compound; case; theory; remark; ΔEB(O 1s, initial state) with respect to the pristine-film O average [eV]; initial-state contribution to the O 1s binding energy shift, referenced to the same atom with no defect present [eV]
reduced-density amorphous InGaZnO4 (ρ = 5.53 g cm⁻³); "O atom (neighbours Zn at 1.92 Å (which has 5 O), In at 2.02 Å (5 O), In at 2.06 Å (4 O); 2.77 Å from the defect) at an O vacancy holding two H (charge 0; as two H on metals; the missing O was bonded to 1 In, 1 Ga and 1 Zn; nearest metals Zn at 2.6 Å, In at 2.6 Å, Ga at 2.7 Å, Zn at 2.9 Å and Zn at 3.2 Å)"; DFT (r2SCAN); "not checked against measurements; a learned potential made the glass; with the core hole its sign may differ"; -0.83; -0.76